{"compound": "SnNbHf", "space_group": "I4mm, tetragonal", "method": "WC", "density of states within about 0.2 eV of the Fermi level [states/eV per atom]": 0.929, "mean Fermi velocity [10⁵ m/s]": 2.508}
{"compound": "rock-salt TiN", "space_group": "Fm-3m", "system": "+1.2% shear strain between [001] and [110]", "method": "HSE06 hybrid DFT", "density of states within about 0.2 eV of the Fermi level [states/eV per atom]": 0.329, "mean Fermi velocity [10⁵ m/s]": 9.065}
{"compound": "WAl", "space_group": "P63/mmc", "system": "on the lattice of TaAl", "method": "DFT (PBEsol)", "density of states within about 0.2 eV of the Fermi level [states/eV per atom]": 0.639, "mean Fermi velocity [10⁵ m/s]": 5.848, "Drude plasma energy (mean over directions) [eV]": 6.346, "Drude plasma energy (in the basal plane) [eV]": 5.965, "Drude plasma energy (along c) [eV]": 7.048, "resistivity times mean free path, ρλ (mean over directions) [10⁻¹⁶ Ω m²]": 7.937}
{"compound": "HfZrCN", "space_group": "Pmn21", "system": "on the lattice of HfMoCN", "method": "r2SCAN meta-GGA", "density of states within about 0.2 eV of the Fermi level [states/eV per atom]": 0.226}
{"compound": "Ga2Cu2Ba", "space_group": "I4/mmm, tetragonal", "method": "HSE06 hybrid DFT", "density of states within about 0.2 eV of the Fermi level [states/eV per atom]": 0.398}
{"compound": "RhB2", "space_group": "Pmmn", "method": "AM05", "density of states within about 0.2 eV of the Fermi level [states/eV per atom]": 0.470}
{"compound": "CuNiAgHf", "space_group": "Pmmm, orthorhombic", "system": "fixed HfRhNiCu cell", "method": "LDA (VWN)", "density of states within about 0.2 eV of the Fermi level [states/eV per atom]": 1.173, "mean Fermi velocity [10⁵ m/s]": 2.661, "largest spin moment on one atom [μB]": 0.000}
{"compound": "1T-VS2", "system": "strained +3.38% in shear between [11-20] and [0001]", "method": "DFT-LDA", "density of states within about 0.2 eV of the Fermi level [states/eV per atom]": 0.658, "mean Fermi velocity [10⁵ m/s]": 3.541, "largest spin moment on one atom [μB]": 0.000, "energy relative to the unstrained cell [meV/atom]": 1.586, "shear stress [GPa]": 0.961}
{"compound": "In2NAs", "space_group": "P-4m2, tetragonal", "system": "-2.4% equibiaxial strain in (001)", "method": "v2-sregTM", "density of states within about 0.2 eV of the Fermi level [states/eV per atom]": 0.223, "mean Fermi velocity [10⁵ m/s]": 3.166}
{"compound": "CoFe", "space_group": "Amm2, orthorhombic", "method": "HSE12", "remark": "doubtful: it relaxed to a cell whose proportions differ from the given one's by over 8%", "density of states within about 0.2 eV of the Fermi level [states/eV per atom]": 0.252, "spin polarisation near the Fermi level [%]": -22.63, "largest spin moment on one atom [μB]": 3.409, "measured": "Fe0.5Co0.5 (alloy): ordered moment = 2.9 μB (for Fe, neutron diffraction)"}
{"compound": "Nb4C2SeSTe2", "space_group": "Cm, monoclinic", "system": "+0.5% equibiaxial strain in (100)", "method": "r²SCAN+D3(BJ)", "density of states within about 0.2 eV of the Fermi level [states/eV per atom]": 0.168, "energy relative to the unstrained cell [meV/atom]": 0.771, "mean in-plane stress, positive in tension [GPa]": 1.400}
{"compound": "Sn2AgAu2", "space_group": "P3m1, trigonal", "method": "HSE06 hybrid DFT", "density of states within about 0.2 eV of the Fermi level [states/eV per atom]": 0.302}
{"compound": "BaRuRhP2", "space_group": "I-4m2", "method": "rVV10", "density of states within about 0.2 eV of the Fermi level [states/eV per atom]": 0.410}
{"compound": "GaIrRuCa2Si", "space_group": "Pmm2, orthorhombic", "system": "strained +4.5% in shear between [010] and [100]", "method": "WC", "density of states within about 0.2 eV of the Fermi level [states/eV per atom]": 0.307}
{"compound": "Ga3PAs2", "space_group": "I4/mmm, tetragonal", "method": "DFT (PBEsol)", "density of states within about 0.2 eV of the Fermi level [states/eV per atom]": 0.495, "shear modulus (Hill average) [GPa]": 19.95, "Young's modulus (Hill average) [GPa]": 55.62, "elastic constant C11 [GPa]": 115.5, "elastic constant C12 [GPa]": 101.7, "elastic constant C13 [GPa]": 48.41}
{"compound": "In4BP4Sb", "space_group": "R3m, rhombohedral", "system": "P = 3 GPa", "method": "r²SCAN+SOC", "remark": "doubtful", "density of states within about 0.2 eV of the Fermi level [states/eV per atom]": 0.084}